When HfTaNbC3 (space group P3m1) (+2.4% biaxial strain in the (11-20) plane) is calculated with r²SCAN, the phonon-limited resistivity at 300 K is 32.5 μΩ cm.
When Mo2Si (space group P-3m1, no. 164) is calculated with GGA-PBEsol, the density of states within about 0.2 eV of the Fermi level is 0.649 states/eV per atom, the mean Fermi velocity is 5.578 10⁵ m/s, the Drude plasma energy (mean over directions) is 6.728 eV, the Drude plasma energy (in the basal plane) is 6.193 eV, the Drude plasma energy (along c) is 7.686 eV and the resistivity times mean free path, ρλ (mean over directions) is 7.185 10⁻¹⁶ Ω m².
When NiCu4 (space group I4/m, no. 87) (+2.4% isotropic strain within the (001) plane) is calculated with GGA-PBEsol, the lowest optical phonon at the zone centre (negative if imaginary) is 165.1 cm⁻¹.
When HfZr4MoN6 (space group P3m1, no. 156) is calculated with PET-MAD-S 1.6 (machine-learned potential), the formation energy is -1.66 eV/atom.
We ran LDA+SOC on V2MoWO10 (space group P-4, no. 81) (remark: not the ground state) and found that its largest spin moment on one atom is 0.726 μB and its largest orbital moment on one atom, in size is 0.042 μB.
When Ru4NiPdAl4 (space group Amm2, no. 38) (-1% [001] uniaxial strain) is calculated with MS-PBEl, the density of states within about 0.2 eV of the Fermi level is 1.001 states/eV per atom.
When CoPdNi4 (space group P3m1, no. 156) is calculated with r²SCAN+rVV10 (remark: doubtful: it includes the strain energy of another functional's geometry), the formation energy is 0.06 eV/atom.
When ZrAuAl (space group P-6m2) is calculated with GGA-PBEsol, the elastic Debye temperature is 339.1 K.
When magnesium germanium nitride (space group I-42d, no. 122) is calculated with MS1, the volume is 11.7 Å³/atom.
We ran GGA-PBEsol on InGa2AlSb4 (space group P-42m, no. 111) (+2% isotropic strain within the (001) plane) and found that its lowest optical phonon at the zone centre (negative if imaginary) is 44.19 cm⁻¹.
We ran MACE-MPA-0 (machine-learned potential) on Hf4PbGe (space group I422, no. 97) and found that its elastic constant C44 is 65.08 GPa, its Poisson's ratio (Hill average) is 0.292, its longitudinal speed of sound in a polycrystal is 3.886 km/s, its transverse speed of sound in a polycrystal is 2.108 km/s and its elastic Debye temperature is 253.0 K.
When LiAg3I4 (space group I-42m) (+1% biaxial strain in the (001) plane) is calculated with r²SCAN, the strain normal to the (001) plane is -1.611 %.